First-principles data

formula	system	functional	remark	oxygen-17 quadrupolar coupling C_Q [MHz]
low-density amorphous InGaZnO4 (4.75 g/cm³)	O atom (bonded to 3 In and 1 Zn; 4.00 Å from the defect) at an O vacancy holding one H (charge +1; as H on metal; the missing O was bonded to 2 In and 1 Ga; nearest metals Ga at 1.7 Å, In at 2.0 Å, In at 2.4 Å, Ga at 3.3 Å and Zn at 3.8 Å)	LAK on r²SCAN geometries	such values missed their lab check; a learned potential made the glass	0.67